Calculated properties

2H-molybdenum(IV) selenide, Ba replacing Mo by DFT-HSE06 (remark: not converged with the cell's size; a charge may not be stable) -> transition level above valence band (+1/0) 0.03 eV, transition level below conduction band (+1/0) 1.39 eV
wurtzite ZnO (P63mc), Re on Zn's site, net spin 1 μB at charge +4 and 2 μB at charge +3 by DFT-r2SCAN (remark: an unsure charge correction; one charge would lose its carrier to a band; this method missed its lab check) -> transition level above valence band (+4/+3) -0.58 eV, transition level below conduction band (+4/+3) 1.84 eV
4H-carborundum, Al replacing Si neighboring vanadium replacing Si, energetically preferred configuration in each charge state by DD-r2SCAN (remark: the pair may not be bound; not checked against measurements) -> transition level above valence band (-1/-2) 2.68 eV, pressure coefficient of the transition level's height above the valence band (-1/-2) 17 meV/GPa, pressure coefficient of the transition level's depth below the conduction band (-1/-2) -14 meV/GPa
diamond cubic Si (Fd-3m), Se on Si's site next to Sn on Si's site, net spin 0 μB at charge +2 and 1 μB at charge +1 by DFT-HSE06 -> transition level above valence band (+2/+1) 0.60 eV, transition level below conduction band (+2/+1) 0.54 eV
cubic diamond (carbon), Ge on a lattice site neighboring Mg on a lattice site, energetically preferred configuration in each charge state by DFT-r2SCAN -> transition level above valence band (0/-1) 3.86 eV, pressure coefficient of the transition level's height above the valence band (0/-1) 10 meV/GPa, pressure coefficient of the transition level's depth below the conduction band (0/-1) -5 meV/GPa
ferroelectric LiNbO3 (R3c), Ni on Nb's site by DFT-HSE06 (remark: less sure for a partly filled d or f shell; a charge may not be stable; an unsure finite-size correction; the host's gap is unsure; this method missed its lab check) -> transition level above valence band (-3/-5) 4.86 eV, transition level below conduction band (-3/-5) 0.27 eV
In₄AsP₃ (P4̄3m), interstitial Pd atom, alloy with an ordered atomic arrangement by DFT-HSE06 (remark: a lower state may be missing; less sure for a partly filled d or f shell; this method missed its lab check) -> transition level above valence band (+1/0) 0.13 eV, transition level below conduction band (+1/0) 1.01 eV
gallium mononitride, S replacing N neighboring an interstitial H atom, energetically preferred configuration in each charge state by DFT-r2SCAN (remark: the pair may not be bound; not checked against measurements) -> transition level above valence band (+2/0) 1.58 eV, pressure coefficient of the transition level's height above the valence band (+2/0) -5 meV/GPa, pressure coefficient of the transition level's depth below the conduction band (+2/0) 40 meV/GPa
zirconium(IV) silicate (I4₁/amd), F replacing O, spin magnetic moments of 1 and 0 μB in charge states 0 and -1, respectively, metastable in charge state 0 by DFT-r2SCAN (remark: one charge is never the lowest (negative U); this method missed its lab check) -> transition level above valence band (0/-1) 3.90 eV, transition level below conduction band (0/-1) 1.33 eV
monoclinic hafnium(IV) oxide (P2₁/c), S replacing O neighboring an interstitial H atom, O site type: 3 × Hf at mean 2.08 Å, spin polarization 0 μB at q = +1 and 1 μB at q = 0 by HISS (remark: one charge is never the lowest (negative U); this method missed its lab check) -> transition level above valence band (+1/0) 6.11 eV, transition level below conduction band (+1/0) 0.46 eV
wurtzite AlN (P63mc), Mg on Al's site next to Zr on Al's site, in its lowest form at each charge by DFT-r2SCAN (remark: not checked against measurements) -> transition level above valence band (0/-1) 4.50 eV, pressure coefficient of the transition level's height above the valence band (0/-1) 9 meV/GPa, pressure coefficient of the transition level's depth below the conduction band (0/-1) 33 meV/GPa
monoclinic zirconium(IV) oxide, Pt replacing Zr, spin state with total moment 1 μB for defect charge +1 and 0 μB for defect charge 0 by DFT-r2SCAN (remark: this method missed its lab check) -> transition level above valence band (+1/0) 0.38 eV, transition level below conduction band (+1/0) 3.77 eV
rutile SnO2 (P42/mnm), vanadium (V, which isn't a vacancy) on Sn's site, net spin 1 μB at charge +2 and 0 μB at charge +1 by HISS (remark: this method missed its lab check) -> transition level above valence band (+2/+1) 0.84 eV, transition level below conduction band (+2/+1) 3.21 eV
free-standing 2H-WSe₂ monolayer with Zr at the Se site by dielectric-dependent range-separated hybrid r2SCAN (remark: such values missed their lab check) -> transition level above valence band (+1/0) 0.42 eV, transition level below conduction band (+1/0) 2.16 eV, transition level relative to the vacuum level (+1/0) -5.35 eV
alpha-quartz silicon(IV) oxide, Sc replacing Si by DD-RSH-CAM (remark: not converged with the cell's size; less sure for a partly filled d or f shell; the carriers may be the host's own; a charge may not be stable; the host's gap may be too wide; this method missed its lab check) -> transition level above valence band (+3/+2) 2.15 eV, transition level above valence band (+2/+1) 2.64 eV, transition level below conduction band (+2/+1) 8.33 eV
orthorhombic yttrium(III) fluoride, Br replacing F, Wyckoff position 4c, coordinated by 3 Y and 8 F at 2.63 Å on average by G0W0 from r2SCAN + r2SCAN relaxation energies (remark: an unsure finite-size correction; the carriers may be the host's own; a charge may not be stable; the host's gap may be too narrow; not converged with the cell's size; not checked against measurements) -> transition level above valence band (+4/+2) 1.86 eV